Calculated properties

| formula | space group | functional | result | lab value |
|---|---|---|---|---|
| MgBeSiS₄ | I4̄, No. 82 | r²SCAN+rVV10 | ρ 2.28 g/cc; formation energy ΔEcp relative to the most competing phases 56 meV per atom; cohesive energy 4.39 eV/atom | - |
| Ni₄Zn₃Al | I4/mmm, No. 139 | r2SCAN | ρ 8.18 g/cc; formation energy ΔEcp relative to the most competing phases 7 meV per atom; cohesive energy 3.66 eV/atom; DOS at the Fermi level 0.31 per eV per atom | - |
| Sb₂Si₂O₇ | Fdd2, No. 43 | r2SCAN | ρ 3.53 g/cc; formation energy ΔEcp relative to the most competing phases 42 meV per atom; cohesive energy 5.37 eV/atom | - |
| rutile SnO2 | P42/mnm | r2SCAN | ρ 6.90 g/cc; formation energy ΔEcp relative to the most competing phases -514 meV per atom; cohesive energy 4.85 eV/atom | density 6.95 g/cm³ (298 K), cohesive energy 1370 kJ/mol, or 4.733 eV per atom (tetragonal, atomization energy at 0 K) |
| Ba₂In₂BrF₃ | Cmcm, No. 63 | r2SCAN | ρ 5.06 g/cc; formation energy ΔEcp relative to the most competing phases 71 meV per atom; cohesive energy 4.39 eV/atom; DOS at the Fermi level 0.14 per eV per atom | - |
| Cd₂PCl | I4̄2d, No. 122 | r2SCAN | ρ 4.34 g/cc; formation energy ΔEcp relative to the most competing phases 41 meV per atom; cohesive energy 2.29 eV/atom | - |
| LiSi₂As₃ | Cmc2₁, No. 36 | r²SCAN+rVV10 | ρ 3.72 g/cc; formation energy ΔEcp relative to the most competing phases 28 meV per atom; cohesive energy 3.67 eV/atom | - |
| D88 V₅Si₃ | - | r2SCAN | ρ 5.36 g/cc; cohesive energy 5.25 eV/atom; DOS at the Fermi level 0.557 per eV per atom | density 5.27 g/cm³ (hexagonal, stabilized by carbon, boron or nitrogen) |
| HfZr₂TiPt₄ | Pmm2, No. 25 | r2SCAN | ρ 13.45 g/cc; formation energy ΔEcp relative to the most competing phases 28 meV per atom; cohesive energy 6.78 eV/atom; DOS at the Fermi level 0.39 per eV per atom | - |
| MnScN₂ | C2/m, No. 12 | r2SCAN | ρ 5.13 g/cc; formation energy ΔEcp relative to the most competing phases 82 meV per atom; cohesive energy 5.51 eV/atom | - |
| Sc₈ZrN₆ | R3̄, No. 148 | r2SCAN | ρ 4.16 g/cc; formation energy ΔEcp relative to the most competing phases 30 meV per atom; cohesive energy 6.18 eV/atom; DOS at the Fermi level 0.33 per eV per atom | - |
| Nd₂Ge₂O₇ | Fd3̄m, No. 227 | r2SCAN | ρ 6.90 g/cc; formation energy ΔEcp relative to the most competing phases 75 meV per atom | Nd2Ge2O7 (phase not stated): density 6.16 g/cm³ |